Simulation summary

α-cristobalite SiO2(101) with 4.9 single silanols per nm², band of the O-H stretch of hydrogen-bonded OH bonded to Si (the lower in wavenumber of 2 such; one mode per cell) at the reacting site after the step O-MoCl4* + H2O → O-MoCl3(OH)* + HCl (earlier: MoCl5 binds at O-H and loses Cl as HCl), 1.6 nm² cell; r2SCAN+rVV10 (remark: such values missed their lab check in r2SCAN+rVV10; the product may have lower forms; rough for a hydrogen-bonded group); anharmonic frequency (Morse estimate): 3367 1/cm